Simulation summary

## individual V atom on the (110) surface of Rh
transition-state theory on RPBE with PBEsol's prefactor results
remark: the same calculation in r2SCAN+rVV10 missed its lab check on barriers; the adatom is metastable, as it's lower once it enters or rearranges the surface; functionals disagree on its spin
per-path rate constant for hopping in the lowest-barrier direction at 25 °C: 1.5e+10 s⁻¹
per-path rate constant for hopping in the lowest-barrier direction at 100 °C: 3.8e+10 s⁻¹

## Mo(acac)3 adsorbed on Mo(110) precovered with 11.4 Si per nm², 1.75 nm² cell, acac: acetylacetonate
r2SCAN+rVV10//rev-vdW-DF2 results
remark: the same calculation in rev-vdW-DF2 missed its lab check on clean surfaces
E_ads (negative if bound): -2.08 eV

## wurtzite GaN (space group #186), Ca_Ga–Mn_Ga center, charge -1, spin 2, about Cs symmetry, nucleus: Ga with 4 N at 1.94 to 1.95 Å, 3.12 Å from the atom with the most spin, mean of 2 alike
DD-PBE0 on HSE06 geometries results
∫(ρ↑ − ρ↓) dV over the atom's Voronoi cell: 0.004 electrons

## diamond (C), Be_C–V_C center, net magnetization 2 μB (q = -2), 1 μB (q = -3)
hybrid DFT (HSE06) results
remark: an unsure charge correction
(-2/-3) CTL above the VBM: 4.91 eV
(-2/-3) CTL below the CBM: 0.38 eV

## Si0.5Ge0.5(100)-(2×1), with one H on each dimer atom, etch step (*GeH)(*Si)2Si(OH) + H2O(g) + H2O(g) → (*Si)2Si(OH)2 + *GeH2 + H2O(g) (H2O breaking the Si-Ge dimer bond, with a second H2O as the proton's relay), at the Si that starts bonded to O at 1.66, Si at 2.35, Si at 2.36 and Ge at 2.47 Å, whose 2.47 Å bond breaks, 1.22 nm² cell
transition-state theory on RPBE//r2SCAN+rVV10 results
remark: r2SCAN+rVV10 missed its lab check on barriers; one random arrangement of the alloy; the saddle may be that of another motion
log10 of the elementary-step rate constant in s⁻¹ from the adsorbed state at T = 25 °C: -11.3
log10 of the elementary-step rate constant in s⁻¹ from the adsorbed state at T = 250 °C: -1.7

## BAs (space group #216), under (001)[100] shear, all other stress components relaxed
DFT-PBEsol results
shear stress based on instantaneous area at a shear strain γ of 1.4%: 2.10 GPa
shear stress based on instantaneous area at a shear strain γ of 3.5%: 5.25 GPa
shear stress based on instantaneous area at a shear strain γ of 7%: 10.4 GPa
shear stress based on instantaneous area at a shear strain γ of 10.5%: 15.3 GPa
shear stress based on instantaneous area at a shear strain γ of 14%: 19.5 GPa
shear stress based on instantaneous area at a shear strain γ of 17.5%: 23.2 GPa

## 4H-SiC (space group #186), Si on the C site adjacent to vanadium replacing Si, 4H polytype, charge 0, spin 1/2, on the quasi-cubic site of C and the quasi-cubic site of Si, about C1 symmetry, nucleus: C with 3 Si at 1.86 to 1.90 Å and 1 V at 1.90 Å, 1.9 Å from the atom with the most spin
r2SCAN on HSE06 geometries results
remark: in a test radical the isotropic part was over 25% off the all-electron value
A_iso(¹³C): -19.0 MHz
b(¹³C) (where A∥ = a + 2b): -1.98 MHz

## pre-reactive complex for the silylation reaction InF3 + Si2Cl6 → In(SiCl3)F2 + SiCl3F in the gas phase, total electron spin 0
PBE0-D3(BJ)//ωB97X-D3(BJ) results
remark: not checked against measurements
ΔH(298 K) relative to separated reactants: -48.5 kJ/mol